Task: estimate the DFT-PBE result for the (001) surface of MnP-type NiSi (space group Pnma) (8.4 Å film).
Answer: E_surf 1.87 J m-2

Q: What does vdW-DF give for monoclinic Ge₂NiPd (010) (space group P2₁/m, monoclinic) (7.0 Å film) (remark: doubtful: it includes the strain energy of another functional's geometry)?
A: The E_surf is 1.15 J m-2.

Q: What does PET-MAD-S 1.6+D3(BJ) (machine-learned potential) give for trirutile-type F₆Li₂Ti (001) (17.8 Å film)?
A: The E_surf is 0.48 J m-2.

Task: estimate the MACE-MPA-0 (machine-learned potential) result for tetragonal Pb₂Se₃Sn (100) (space group I4/mmm, tetragonal) (8.6 Å film).
Answer: E_surf 0.19 J m-2

Task: estimate the DFT-PBEsol result for the (001) surface of CsBSe3 (space group P21/c) (11.8 Å film).
Answer: E_surf 0.30 J m-2

Q: What does DFT-PBE give for the (001) surface of Li2HOI (space group Pnma) (9.9 Å film)?
A: The E_surf is 0.19 J m-2.

Task: estimate the DFT-PBEsol result for monoclinic AlNbO₄ (100) (space group C2/m, monoclinic) (11.6 Å film).
Answer: E_surf 1.46 J m-2

Task: estimate the RPBE result for A-type O₃Sc₂ (0001) (16.7 Å film) (remark: doubtful: it includes the strain energy of another functional's geometry).
Answer: E_surf 0.24 J m-2

Task: estimate the DFT-PBE result for the (100) surface of HfTiO4 (space group C2) (7.3 Å film).
Answer: E_surf 0.97 J m-2

Task: estimate the DFT (LDA) result for tetragonal Co₂NiSi₆ (100) (space group I4/mmm, tetragonal) (7.5 Å film) (remark: doubtful: it includes the strain energy of another functional's geometry).
Answer: E_surf 2.01 J m-2

Q: What does PET-OMAD-S (machine-learned potential) give for orthorhombic Al₂AsGaP₂ (010) (space group Imm2, orthorhombic) (5.9 Å film)?
A: The E_surf is 1.05 J m-2.

Task: estimate the PET-OMAD-S (machine-learned potential) result for tetragonal InN₄Sc₂Y (100) (space group I4/mmm, tetragonal) (9.3 Å film).
Answer: E_surf 0.99 J m-2